DFT results

formula  space group  functional  ρλ figure of merit along the worst transport axis [×10⁻¹⁶ Ω m²]
Zr4GeSb7  Pm  r2SCAN  165